Computed values

Within r2SCAN+rVV10, ordered Cs₀.₅Rb₀.₅AlBr₄ [R-3] is found to have a mean Bader basin volume V_Bader of Cs of 39.5 Å³, a mean Bader basin volume V_Bader of Rb of 30.6 Å³, a mean Bader basin volume V_Bader of Al of 5.3 Å³ and a mean Bader basin volume V_Bader of Br of 43.7 Å³. MnCu2Al3 [P4/mmm] was studied in DFT-r2SCAN, where its cell volume per atom equals 13.2 A^3/atom. Within DFT-r2SCAN, Ga₂MnSc₈ [Immm] is found to have a shortest Sc–Ga distance of 2.88 Å, a shortest Sc–Mn distance of 2.97 Å and a NN Sc–Sc separation of 3.01 Å. AlAu₄SnZn₂ [R-3m] was studied in DFT-r2SCAN, where its n(Sn 5s) per atom summed over filled states equals 1.8, its mean energy of the filled tin 5s states measured from the Fermi level equals -6.90 eV, its n(Sn 5p) per atom summed over filled states equals 2.9 and its mean energy of the filled tin 5p states measured from the Fermi level equals -3.38 eV. Within DFT-r2SCAN, T2-phase B₂GeNb₅ is found to have a n(Nb 4d) per atom summed over filled states of 4.1, a mean energy of the filled niobium 4d states measured from the Fermi level of -2.19 eV, a n(Ge 4s) per atom summed over filled states of 1.2, a mean energy of the filled germanium 4s states measured from the Fermi level of -9.38 eV, a n(Ge 4p) per atom summed over filled states of 2.9 and a mean energy of the filled germanium 4p states measured from the Fermi level of -3.25 eV. Within r2SCAN+rVV10, SnTe₅ [P2/m] is found to have an incompressibility of 39 GPa. Cu₄MgSr [F-43m] was studied in DFT-r2SCAN, where its incompressibility equals 74 GPa. Te₃Zr₂ [C2/m] was studied in r2SCAN+rVV10, where its C44 equals 39.8 GPa, its C55 equals 47.4 GPa, its C66 equals 37.5 GPa, its C15 equals -20.0 GPa, its C25 equals 17.0 GPa and its C35 equals -4.3 GPa. CLi₂MnO₇Si [P2₁/m] was studied in r2SCAN+U, where its energy above the convex hull equals 73 meV per atom and its mass per unit volume equals 2.88 g/cm³. In the lab, Se2Ta (phase not stated) shows a bulk modulus of 44 GPa. Se₂Ta [Pm] was studied in r2SCAN+rVV10, where its linear pressure coefficient of Eg equals -32.3 meV/GPa, its calculated derivative of the band gap with respect to ln V equals 1.16 eV, its calculated change in the smallest direct energy gap per unit volumetric strain equals 0.22 eV, its d(log moment)/d(log volume) equals 0.63 and its bulk modulus under hydrostatic loading equals 35.9 GPa. Within DFT-r2SCAN, CuPdTi₄ [P4/mmm] is found to have an electric field gradient Vzz at Pd of -2.52 ×10²¹ V/m², an electric field gradient asymmetry η at the palladium nucleus of 0.00, an abs(CQ) for Pd of 40.2 MHz, a position of the highest-frequency peak in the palladium NQR spectrum of 12.0 MHz, an electric field gradient Vzz at Cu of -4.76 ×10²¹ V/m² and an electric field gradient asymmetry η at the copper nucleus of 0.00. Within r2SCAN+rVV10, ordered BiTe₀.₅S₂.₅ [Cmcm] is found to have an electric field gradient Vzz at Bi of -24.1 ×10²¹ V/m², an electric field gradient asymmetry η at the bismuth nucleus of 0.12, an abs(CQ) for Bi of 246 MHz, a position of the highest-frequency peak in the bismuth NQR spectrum of 40.9 MHz, an electric field gradient Vzz at Te of -23.0 ×10²¹ V/m² and an electric field gradient asymmetry η at the tellurium nucleus of 0.42. Within DFT-r2SCAN, Ni₂Sc₂Y [Cmc2₁] is found to have a shear modulus μ of 20.2 GPa, a Young modulus of 56.1 GPa, a Poisson's ratio of 0.39, a mass per unit volume of 5.01 g/cm³, a bulk modulus under hydrostatic loading of 82.3 GPa and a universal anisotropic index of 1.4. Within r2SCAN+rVV10, EuCl₃·6H₂O [P2/c] is found to have a saturation magnetisation μ_0M_s of 0.29 T. Hf₂Pt₉Zr [P4/mmm] was studied in DFT-r2SCAN, where its Im ε_inter at ħω = 3 eV equals 31 and its Im ε_inter at ħω = 5 eV equals 9.9. Within r2SCAN+rVV10 shifted to the HSE06 gap, AlAuSe₂ [Ibam] is found to have a calculated onset energy in excess of the band gap Eg of 0.24 eV, an absorption threshold for vertical transitions at α = 10 μm⁻¹ of 2.87 eV, an absorption coefficient at 589 nm from direct transitions of 0.00 per μm and an ideal solar conversion efficiency of a 0.5 micron thick PV cell without phonon-assisted absorption of 15.0 %. AcGaSe₂ [P2₁/m] was studied in r2SCAN+rVV10, where its shortest Ga–Se distance equals 2.47 Å and its shortest Ac–Se distance equals 3.17 Å. Within DFT-r2SCAN, In₂Ni₂Zn [Immm] is found to have a Drude plasma frequency of 6.26 eV, an RMS Fermi velocity of 7.23 ×10⁵ m/s, an interconnect figure of merit ρλ of 9.76 ×10⁻¹⁶ Ω m², a smallest principal plasma frequency of 4.80 eV, a largest principal value of ωp of 7.10 eV and a best-axis ρλ of 7.54 ×10⁻¹⁶ Ω m². Within r2SCAN+rVV10 shifted to the HSE06 gap, K2GaNpCl6 [R3] is found to have an absorption threshold for vertical transitions at α = 1 μm⁻¹ of 3.85 eV, a calculated onset energy in excess of the band gap Eg of 0.20 eV, an absorption threshold for vertical transitions at α = 10 μm⁻¹ of 4.80 eV, an absorption coefficient at 589 nm from direct transitions of 0.00 per μm and an ideal solar conversion efficiency of a 0.5 micron thick PV cell without phonon-assisted absorption of 0.2 %. Within DFT-r2SCAN, Ni2IrZn4 [I4/mmm] is found to have a small-sphere absorption in water over the 400–700 nm range of 23 μm²/μm³ and a small-sphere absorption in water over the 700–1350 nm range of 5.8 μm²/μm³. N₂Te₃Y₄ [P2₁/c] was studied in DFT-HSE06, where its calculated smallest direct band-gap energy Eg,dir equals 2.41 eV, its calculated electronic band gap Eg with SOC included equals 2.18 eV and its calculated smallest direct gap including spin–orbit coupling (SOC) equals 2.32 eV. Within DFT-r2SCAN, Pu3MgAu4 [Pmmm] is found to have a ⟨q_Bader⟩(Pu) of 1.16 e, a ⟨q_Bader⟩(Mg) of 1.59 e and a ⟨q_Bader⟩(Au) of -1.26 e. Within r2SCAN+rVV10, Bi₂Si₂Y₅ [Cmce] is found to have a mean ε2 over 800–2500 nm (interband only, no Drude term) of 18. Within GW (G0W0@r2SCAN), ilmenite NiTiO3 [R-3] is found to have a calculated smallest direct band-gap energy Eg,dir of 3.69 eV, a Z_VBM of 0.67 and a quasiparticle renormalization factor Z at the CBM of 0.69.